DFT results

We ran r²SCAN+rVV10 on a neutral Pb atom on Si's site in 2×1-reconstructed clean Si(001) surface at +3.0% biaxial in-plane strain (2.51 nm² slab cell) and found that its mean length of the Pb atom's bonds to the host (in the sixth atomic layer) is 2.61 Å and its mean length of the Pb atom's bonds to the host (in the ninth atomic layer) is 2.60 Å.